Calculated properties

compound, space group, system, functional, remark, result
Zn2CdS3, Imm2, temperature: 300, Boltzmann equation in r2SCAN, -, "κl,avg (300 K, phonon BTE, r2SCAN) 13.06 W m⁻¹ K⁻¹; 300 K lattice thermal conductivity (LTC) in the lowest-κ direction from r2SCAN Boltzmann transport calculations 11.91 W m⁻¹ K⁻¹; anisotropy factor κ_lat(max)/κ_lat(min) at T = 300 K from the BTE with the r2SCAN meta-GGA 1.17; r2SCAN average phonon linewidth-to-frequency ratio at 300 K 1.4 %"
orthorhombic SiSe2, Ibam, "temperature: 300, grain: 1", Boltzmann equation in r2SCAN+rVV10, -, "κl,avg (300 K, phonon BTE, r2SCAN) 5.53 W m⁻¹ K⁻¹; 300 K lattice thermal conductivity (LTC) in the lowest-κ direction from r2SCAN Boltzmann transport calculations 0.71 W m⁻¹ K⁻¹; anisotropy factor κ_lat(max)/κ_lat(min) at T = 300 K from the BTE with the r2SCAN meta-GGA 21.36; r2SCAN Boltzmann-equation mean phonon linewidth relative to frequency at 300 K 1.75 %; Wigner coherence term as a fraction of the total lattice thermal conductivity at 300 K (r2SCAN, Boltzmann transport) 2.45 %; orientationally averaged lattice thermal conductivity κ_lat for 1 nm grains at 300 K from the Boltzmann transport equation with r2SCAN 0.514 W m⁻¹ K⁻¹"
Cu2MgSnTe4, I-4, temperature: 300, Boltzmann equation in r2SCAN+rVV10, -, "κl,avg (300 K, phonon BTE, r2SCAN) 6.36 W m⁻¹ K⁻¹; 300 K lattice thermal conductivity (LTC) in the lowest-κ direction from r2SCAN Boltzmann transport calculations 6.30 W m⁻¹ K⁻¹; anisotropy factor κ_lat(max)/κ_lat(min) at T = 300 K from the BTE with the r2SCAN meta-GGA 1.01; r2SCAN Boltzmann-equation mean phonon linewidth relative to frequency at 300 K 1.56 %; Wigner coherence term as a fraction of the total lattice thermal conductivity at 300 K (r2SCAN, Boltzmann transport) 1.02 %"
Sr3Al3NbSi2O14, P321, temperature: 300, Boltzmann equation in r2SCAN, -, "κl,avg (300 K, phonon BTE, r2SCAN) 2.67 W m⁻¹ K⁻¹; 300 K lattice thermal conductivity (LTC) in the lowest-κ direction from r2SCAN Boltzmann transport calculations 2.28 W m⁻¹ K⁻¹; anisotropy factor κ_lat(max)/κ_lat(min) at T = 300 K from the BTE with the r2SCAN meta-GGA 1.51; r2SCAN average phonon linewidth-to-frequency ratio at 300 K 2.2 %; Wigner coherence term as a fraction of the total lattice thermal conductivity at 300 K (r2SCAN, Boltzmann transport) 21.00 %"
Mg2HgS3, Cmc21, temperature: 300, Boltzmann equation in r2SCAN+rVV10, -, "κl,avg (300 K, phonon BTE, r2SCAN) 2.25 W m⁻¹ K⁻¹; 300 K lattice thermal conductivity (LTC) in the lowest-κ direction from r2SCAN Boltzmann transport calculations 1.88 W m⁻¹ K⁻¹; anisotropy factor κ_lat(max)/κ_lat(min) at T = 300 K from the BTE with the r2SCAN meta-GGA 1.53; r2SCAN Boltzmann-equation mean phonon linewidth relative to frequency at 300 K 2.62 %; Wigner coherence term as a fraction of the total lattice thermal conductivity at 300 K (r2SCAN, Boltzmann transport) 7.94 %"
ZnLaSbO, P4/nmm, temperature: 300, Boltzmann equation in r2SCAN, -, "κl,avg (300 K, phonon BTE, r2SCAN) 3.64 W m⁻¹ K⁻¹; 300 K lattice thermal conductivity (LTC) in the lowest-κ direction from r2SCAN Boltzmann transport calculations 1.41 W m⁻¹ K⁻¹; anisotropy factor κ_lat(max)/κ_lat(min) at T = 300 K from the BTE with the r2SCAN meta-GGA 3.36; r2SCAN average phonon linewidth-to-frequency ratio at 300 K 2.5 %; Wigner coherence term as a fraction of the total lattice thermal conductivity at 300 K (r2SCAN, Boltzmann transport) 3.44 %"
SnCdCu2TeS3, Cm, temperature: 300, Boltzmann equation in r2SCAN, -, "κl,avg (300 K, phonon BTE, r2SCAN) 4.46 W m⁻¹ K⁻¹; 300 K lattice thermal conductivity (LTC) in the lowest-κ direction from r2SCAN Boltzmann transport calculations 3.98 W m⁻¹ K⁻¹; anisotropy factor κ_lat(max)/κ_lat(min) at T = 300 K from the BTE with the r2SCAN meta-GGA 1.19; r2SCAN average phonon linewidth-to-frequency ratio at 300 K 2.8 %; Wigner coherence term as a fraction of the total lattice thermal conductivity at 300 K (r2SCAN, Boltzmann transport) 2.16 %"
AlGaN2, P3m1, -, Boltzmann equation in r2SCAN, -, "κl,avg (300 K, phonon BTE, r2SCAN) 186.33 W m⁻¹ K⁻¹; 300 K lattice thermal conductivity (LTC) in the lowest-κ direction from r2SCAN Boltzmann transport calculations 132.65 W m⁻¹ K⁻¹; anisotropy factor κ_lat(max)/κ_lat(min) at T = 300 K from the BTE with the r2SCAN meta-GGA 1.61; r2SCAN Boltzmann-equation mean phonon linewidth relative to frequency at 300 K 0.31 %; Wigner coherence term as a fraction of the total lattice thermal conductivity at 300 K (r2SCAN, Boltzmann transport) 0.03 %"
rhombohedral FeF3, R-3c, "temperature: 300, grain: 20", Boltzmann equation in r2SCAN, without scattering by spins, "κl,avg (300 K, phonon BTE, r2SCAN) 5.71 W m⁻¹ K⁻¹; 300 K lattice thermal conductivity (LTC) in the lowest-κ direction from r2SCAN Boltzmann transport calculations 4.96 W m⁻¹ K⁻¹; anisotropy factor κ_lat(max)/κ_lat(min) at T = 300 K from the BTE with the r2SCAN meta-GGA 1.45; orientationally averaged lattice thermal conductivity κ_lat for 20 nm grains at 300 K from the Boltzmann transport equation with r2SCAN 3.75 W m⁻¹ K⁻¹"
Sc2GeTe4, C2/m, temperature: 300, Boltzmann equation in r2SCAN, -, "κl,avg (300 K, phonon BTE, r2SCAN) 0.96 W m⁻¹ K⁻¹; lattice thermal conductivity along the least conductive direction at 300 K (r2SCAN) 0.67 W m⁻¹ K⁻¹; anisotropy factor κ_lat(max)/κ_lat(min) at T = 300 K from the BTE with the r2SCAN meta-GGA 1.91; r2SCAN Boltzmann-equation mean phonon linewidth relative to frequency at 300 K 7.43 %; Wigner coherence term as a fraction of the total lattice thermal conductivity at 300 K (r2SCAN, Boltzmann transport) 21.48 %"
InMg2AgS4, Cm, -, Boltzmann equation in r2SCAN, -, "κl,avg (300 K, phonon BTE, r2SCAN) 1.80 W m⁻¹ K⁻¹; 300 K lattice thermal conductivity (LTC) in the lowest-κ direction from r2SCAN Boltzmann transport calculations 1.15 W m⁻¹ K⁻¹; anisotropy factor κ_lat(max)/κ_lat(min) at T = 300 K from the BTE with the r2SCAN meta-GGA 2.23; r2SCAN Boltzmann-equation mean phonon linewidth relative to frequency at 300 K 3.10 %; Wigner coherence term as a fraction of the total lattice thermal conductivity at 300 K (r2SCAN, Boltzmann transport) 7.69 %"
CuCdAlTe3, C2221, temperature: 300, Boltzmann equation in r2SCAN, -, "κl,avg (300 K, phonon BTE, r2SCAN) 4.45 W m⁻¹ K⁻¹; 300 K lattice thermal conductivity (LTC) in the lowest-κ direction from r2SCAN Boltzmann transport calculations 3.54 W m⁻¹ K⁻¹; anisotropy factor κ_lat(max)/κ_lat(min) at T = 300 K from the BTE with the r2SCAN meta-GGA 1.41; r2SCAN average phonon linewidth-to-frequency ratio at 300 K 1.4 %; proportion of the phonon thermal conductivity due to interband tunnelling at 300 K in r2SCAN 2.12 %"